First-principles data

[transition-state theory on HSE06-D3(BJ)//r2SCAN+rVV10 with a ωB97M-V cluster correction] α-cristobalite SiO₂(101) with a single-silanol surface concentration of 4.9 × 10¹⁴ cm⁻², reaction O-Ta(NMe2)4* + H2O2 → O-Ta(NMe2)3(OOH)* + HNMe2 (co-reactant's ligand exchange; following O-H* + Ta(NMe2)5 → O-Ta(NMe2)4* + HNMe2; the grafted Ta is bonded to one O of the surface), in-plane supercell area of 1.63 nm² (remark: r2SCAN+rVV10 missed its lab check on barriers; a lower path may exist): log10 reaction rate (s⁻¹ per free site, from the gas, 1 Torr, 100 °C) = 5.0, log10 reaction rate (s⁻¹ per free site, from the gas, 1 Torr, 200 °C) = 4.2, log10 reaction rate (s⁻¹ per free site, from the gas, 1 Torr, 300 °C) = 3.7, log10 reaction rate (s⁻¹ per free site, from the gas, 1 Torr, 400 °C) = 3.4, log10(kf/s⁻¹) at 100 °C starting from the adsorbed pre-reaction complex = 7.9, log10(kf/s⁻¹) at 200 °C starting from the adsorbed pre-reaction complex = 8.9